Calculated properties

compound  system  functional  remark  minimum E_seg with respect to an equivalent bulk CoSi2 site (negative if bound) [eV]
C_Si at the Σ9 (221)[1-10] STGB in fluorite-type CoSi2  GB solute coverage = 0.79 atoms nm⁻²  r²SCAN  not checked against measurements  -1.24